ordered CdSe₀.₅Te₀.₅ [No. 115], +3% equibiaxial strain in (001) | optB88-vdW (remark: without LO-TO splitting) | highest phonon wavenumber at q = 0 (without LO–TO splitting) 156 cm-1
CsCl-type HgCa | MACE-MPA-0 (machine-learned potential) | mean atomic volume 28 A^3/atom
ordered Cd₀.₅Zn₀.₅Se [No. 160] | PET-OMat-S (machine-learned potential) | mean atomic volume 27 A^3/atom
ordered Sn₀.₈₇₅Si₀.₁₂₅ [No. 156], +1.5% equibiaxial strain in (0001) | PBEsol | strain energy per atom 4.156 meV/atom | average in-plane normal stress (+ tensile, − compressive) 1.373 GPa
Sn₂CaSrO₆ [No. 123] | LDA+U (remark: doubtful) | hole effective mass m_h* harmonically averaged over directions 1.028 mₑ
LaYSiGeO₇ [No. 1], +2.4% equibiaxial strain in (010) | r²SCAN | hole effective mass m_h* harmonically averaged over directions 2.820 mₑ
TiNF [No. 216] | PBEsol (remark: doubtful: the cell is unstable against strain in DFT) | elastic constant C11 497.8 GPa | elastic constant C12 87.17 GPa | elastic constant C44 -101.3 GPa
Ga₂W₃Hf₃ [No. 155], +0.5% equibiaxial strain in (0001) | AM05 | average DOS within approximately ±0.2 eV of the Fermi level 1.027 states/eV per atom
Ba3Ti2SnO9 [Cmmm], +2.25% shear strain between [010] and [100] | PBE+U (remark: doubtful) | m_e* 1.44 mₑ
KLiO8I2 [R-3m], at 7.5 GPa | PBE | mean atomic volume 14 A^3/atom
ordered W₀.₇₅Mo₀.₂₅O₃ [No. 25], [010] axis strained uniaxially by -1.2% | PET-OMAD-S (machine-learned potential) | strain energy per atom 1.277 meV/atom | applied uniaxial stress (σ > 0 for tension) -2.367 GPa
TaCr₃CN₃ [No. 156] | PET-OMat-S (machine-learned potential) | K_0 277 GPa
SnPbGe2 [Pmn21] | r²SCAN | longest Pb bond length in the first coordination shell 2.743 Å
MgSr₂BaGe₂O₈ [No. 164], -3% equibiaxial strain in (0001) | SevenNet-l3i5 (machine-learned potential) | strain energy per atom 16.43 meV/atom | average in-plane normal stress (+ tensile, − compressive) -6.416 GPa
ZnCdMgS₃ [No. 156] | HSE06@PBE | theoretical VBM–CBM gap 1.8 eV
CaMgO₂ [No. 166] | WC | theoretical E_g (direct) 4.257 eV
ordered W₀.₅Mo₀.₅Te₂, two-dimensional structure, biaxially strained in plane by +2% | r²SCAN (remark: without LO-TO splitting) | highest phonon wavenumber at q = 0 (without LO–TO splitting) 279 cm-1
Al₂In₂PAs₃ [No. 160] | MACE-MPA-0 (machine-learned potential) | ΔH_f -0.3 eV/atom
Ta3VO10 [Pmm2] | PET-OMat-S (machine-learned potential) (remark: without LO-TO splitting) | highest phonon wavenumber at q = 0 (without LO–TO splitting) 883 cm-1
W₆Ta [No. 69], -1% equibiaxial strain in (010) | SevenNet-l3i5 (machine-learned potential) | strain energy per atom 3.602 meV/atom | average in-plane normal stress (+ tensile, − compressive) -3.541 GPa
NiMoSi [No. 216] | PBEsol | total magnetic moment per atom 0.5 μB/atom
antifluorite Be₂C, [111] axis strained uniaxially by -1.5% | r²SCAN | cell parameter a 4.305 Å | volumetric mass density 2.502 g/cc | average nearest-neighbor distance ⟨d_NN⟩ 1.841 Å | shortest bond length from Be to its first coordination sphere 1.841 Å | longest Be bond length in the first coordination shell 1.872 Å | avg. transverse strain ε_T 0.179 % [measured: unstrained Be2C (CaF2 type, Fm-3m): a = 4.33 Å; unstrained Be2C (Fm-3m): density 2.4 g/cm³]
ZrGe₂SiO₈ [No. 71] | PBE | volumetric mass density 5.306 g/cc | average nearest-neighbor distance ⟨d_NN⟩ 1.871 Å | cell parameter a 5.937 Å | length of lattice vector b 6.314 Å | cell parameter along the c axis 6.555 Å | average distance from the Zr site to its 6 nearest neighbors 2.060 Å
ordered Mg₀.₂₅Cd₀.₇₅Se [No. 38], lattice parameters set to MgCd₃S₄ values | PBE | hole effective mass m_h* harmonically averaged over directions 0.280 mₑ